In-Ga-Zn oxide (amorphous, 3:1:2 metal atomic ratio), O atom (bonded to 2 In and 1 Ga; 3.39 Å from the defect) at an O vacancy with one H 2.0 Å away (charge -1; as H on metal; the missing O was bonded to 3 In; the metals nearest to the vacant site are In at 1.7 Å, In at 1.7 Å, In at 2.2 Å, Ga at 3.6 Å and Ga at 3.6 Å) by HSE06 on r2SCAN geometries (remark: such values missed their lab check; a learned potential made the glass; metals trap two of the electrons, and in HSE06 such forms are almost never as stable as charge +1) => nuclear quadrupole coupling constant C_Q of ¹⁷O 5.97 MHz
chlorinated α-Al2O3(0001), with 5.1 terminal Cl and 5.1 bridging OH per nm², N atom (in C4H13N2Si; bonded to 2 C and Si, and to Al of the surface) of the adsorbed product of the step O-H* + SiH(NMe2)3 → O-SiH(NMe2)2* + HNMe2, coverage 0.73 per nm² by HSE06 ΔSCF on r2SCAN+rVV10 geometries (remark: its lab check passed, but had no case like this; the product may have lower forms) => EB(N 1s) (adsorbate-free surface E_vac = 0, calibrated to one experimental line) 406.81 eV